Crystal & System & Theory & Remark & Result \\
\hline
bare Ru(0001) & reaction Hf(NMe2)4 → C8H23HfN4* + H* (by C-H scission; Hf(NMe2)4 = tetrakis(dimethylamido)hafnium) at a full inhibitor layer of butyltrihydroxysilane (bound by Si(nBu)(OH)3 → SiC4H11O3* + ½ H2; 5.1 per nm²), less one molecule per cell,, 1.57 nm² cell & rev-vdW-DF2//r2SCAN+rVV10 & not checked against measurements; from a constrained structure, not a true saddle; the reference layer relaxed to a lower form & apparent activation energy relative to the separated reactants 2.32 eV; energy barrier with respect to the adsorbed state 2.85 eV; TS energy on the inhibited surface relative to that on the uninhibited surface, each at its best site 5.16 eV \\
bare iridium(111) & reaction MoCl5 → MoCl4* + Cl* at a full inhibitor layer of aniline (bound by aniline → aniline*; 1.3 per nm²), slab cell with a surface area of 1.59 nm² & optB88-vdW//r2SCAN+rVV10 & not checked against measurements & apparent activation energy relative to the separated reactants -3.43 eV; energy barrier with respect to the adsorbed state 0.40 eV; TS energy on the inhibited surface relative to that on the uninhibited surface, each at its best site -0.25 eV; reaction energy from the separated reactants to the adsorbed products -4.62 eV \\
amorphous HfO$_{2}$ film surface with an areal OH density of 6.7/nm² & reaction O-H* + HfCp(NMe2)3 → O-Hf(C5H5)(NMe2)2* + HNMe2 (HfCp(NMe2)3 = (cyclopentadienyl)tris(dimethylamido)hafnium) at a full inhibitor layer of 1,2,4-triazole (bound by triazole + OH* → C2H2N3* + H2O; 4.2 per nm²), less one molecule per cell,, slab cell with a surface area of 1.19 nm² & HSE06-D3(BJ)//r2SCAN+rVV10 & not checked against measurements; a surface atom is drawn up, over an unknown barrier; from a constrained structure, not a true saddle; one patch of a glass that a learned potential made; the top may be a constrained point on the way into the layer & apparent activation energy relative to the separated reactants 0.19 eV; TS energy on the inhibited surface relative to that on the uninhibited surface, each at its best site 1.94 eV \\
Mo native oxide, modeled as a-MoO$_{3}$ with 4.1 OH/nm² & reaction O-H* + MoO2Cl2 → O-MoO2Cl* + HCl at a full inhibitor layer of ethanol (bound by EtOH + OH* → C2H5O* + H2O; 3.4 per nm²), slab cell with a surface area of 1.46 nm² & HSE06-D3(BJ)//r2SCAN+rVV10 & not checked against measurements; from a constrained structure, not a true saddle; one patch of a glass that a learned potential made & apparent activation energy relative to the separated reactants 0.40 eV; energy barrier with respect to the adsorbed state 1.24 eV; TS energy on the inhibited surface relative to that on the uninhibited surface, each at its best site 0.14 eV \\
bare Cu(111) & reaction Ru(acac)3 → C15H20O6Ru* + H* (by C-H scission; Ru(acac)3 = tris(acetylacetonato)ruthenium), 1.48 nm² cell & RPBE//r2SCAN+rVV10 & r2SCAN+rVV10 missed its lab check on barriers & apparent activation energy relative to the separated reactants 3.61 eV \\
W-terminated WC(0001), bare & reaction RuCp2 → C10H9Ru* + H* (by C-H scission; RuCp2 = bis(cyclopentadienyl)ruthenium), slab cell with a surface area of 0.88 nm² & rev-vdW-DF2//r2SCAN+rVV10 & r2SCAN+rVV10 missed its lab check on barriers; the saddle may be that of another motion & apparent activation energy relative to the separated reactants -1.70 eV \\
bare W(110) & reaction Mo(NMe2)4 → Mo(NMe2)3* + NMe2* (Mo(NMe2)4 = tetrakis(dimethylamido)molybdenum) at a full inhibitor layer of aniline (bound by aniline → C6H6N* + ½ H2; 2.7 per nm²), less one molecule per cell,, 1.48 nm² cell & r2SCAN+rVV10 & not checked against measurements; a higher saddle may lie on the way & apparent activation energy relative to the separated reactants 0.10 eV; TS energy on the inhibited surface relative to that on the uninhibited surface, each at its best site 4.91 eV \\
bare platinum(111) & reaction Ru(tmm)(CO)3 → C7H5O3Ru* + H* (by C-H scission; Ru(tmm)(CO)3 = tricarbonyl(trimethylenemethane)ruthenium) at a full inhibitor layer of butylphosphonic acid (bound by BuPO3H2 → PC4H10O3* + ½ H2; 4.8 per nm²), less one molecule per cell,, slab cell with a surface area of 1.67 nm² & rev-vdW-DF2//r2SCAN+rVV10 & not checked against measurements; an unconfirmed saddle; the reference layer relaxed to a lower form & apparent activation energy relative to the separated reactants 1.16 eV; energy barrier with respect to the adsorbed state 1.79 eV; TS energy on the inhibited surface relative to that on the uninhibited surface, each at its best site 3.48 eV \\
amorphous Al$_{2}$O$_{3}$ film surface with an areal OH density of 7.2/nm² & reaction O-H* + ZnEt2 → O-ZnEt* + C2H6 (ZnEt2 = diethylzinc) at a full inhibitor layer of (dimethylamino)trimethylsilane (bound by SiMe3(NMe2) + H* → SiC3H9* + C2H7N; 2.7 per nm²), slab cell with a surface area of 1.11 nm² & optB88-vdW//r2SCAN+rVV10 & not checked against measurements; one patch of a glass that a learned potential made; the slab has a lower form & apparent activation energy relative to the separated reactants -0.04 eV; energy barrier with respect to the adsorbed state 0.85 eV; TS energy on the inhibited surface relative to that on the uninhibited surface, each at its best site 0.59 eV; reaction energy from the separated reactants to the adsorbed products -1.69 eV; reaction energy including product desorption, relative to the separated reactants -1.33 eV \\
amorphous SiO$_{2}$ film surface with an areal OH density of 4.1/nm² & reaction O-H* + HfCl4 → O-HfCl3* + HCl at a full inhibitor layer of (dimethylamino)dimethyl(octyl)silane (bound by SiMe2(nOct)(NMe2) + H* → SiC10H23* + C2H7N; 2.8 per nm²), less one molecule per cell,, slab cell with a surface area of 1.45 nm² & rev-vdW-DF2//r2SCAN+rVV10 & not checked against measurements; an unconfirmed saddle; one patch of a glass that a learned potential made; the reference layer relaxed to a lower form; the slab has a lower form & apparent activation energy relative to the separated reactants 0.09 eV; energy barrier with respect to the adsorbed state 0.83 eV; TS energy on the inhibited surface relative to that on the uninhibited surface, each at its best site 0.56 eV \\
clean TiN(100) & reaction Mn(EtCp)2 → Mn(EtCp)* + EtCp* (Mn(EtCp)2 = bis(ethylcyclopentadienyl)manganese), slab cell with a surface area of 1.16 nm² & rev-vdW-DF2//r2SCAN+rVV10 & r2SCAN+rVV10 missed its lab check on barriers; a higher saddle may lie on the way; a lower path may exist; a structure isn't fully relaxed; crowded by its periodic images; the gas's spin state is unsure & apparent activation energy relative to the separated reactants -1.85 eV \\
disordered RuO$_{2}$ layer on Ru(0001), with 3.8 OH per nm² (a model of ruthenium's native oxide) & reaction Ru(EtCp)2 → C14H17Ru* + H* (by C-H scission; Ru(EtCp)2 = bis(ethylcyclopentadienyl)ruthenium) at a full inhibitor layer of butylphosphonic acid (bound by BuPO3H2 + OH* → PC4H10O3* + H2O; 3.8 per nm²), less one molecule per cell,, slab cell with a surface area of 1.57 nm² & optB88-vdW//r2SCAN+rVV10 & not checked against measurements; a higher saddle may lie on the way; an unconfirmed saddle; its electronic state is in doubt; one patch of a glass that a learned potential made; the reference layer relaxed to a lower form & apparent activation energy relative to the separated reactants 1.10 eV; energy barrier with respect to the adsorbed state 2.35 eV; TS energy on the inhibited surface relative to that on the uninhibited surface, each at its best site 1.63 eV \\
a-WO$_{3}$ with 4.1 OH/nm² (W native oxide model) & reaction O-[C6H11]* + HfCl4 → O-HfCl3* + [C6H11]Cl at a full inhibitor layer of 3-hexyne (bound by hexyne + H* → C6H11*; 2.7 per nm²), less one molecule per cell,, slab cell with a surface area of 1.46 nm² & rev-vdW-DF2//r2SCAN+rVV10 & not checked against measurements; from a constrained structure, not a true saddle; its electronic state is in doubt; one patch of a glass that a learned potential made; other bonds change too & apparent activation energy relative to the separated reactants 1.90 eV; energy barrier with respect to the adsorbed state 2.64 eV \\
hydroxylated monoclinic ZrO2(-111), with 4.5 bridging OH per nm², carrying the product of O-H* + Ru(EtCp)(dmpd) → O-Ru(EtCp)* + Hdmpd & reaction Ru(EtCp)* + H2 → RuH* + EtCpH, slab cell with a surface area of 1.33 nm² & r2SCAN+rVV10 & not checked against measurements; a barrierless path may exist; from a constrained structure, not a true saddle & apparent activation energy relative to the separated reactants 0.10 eV \\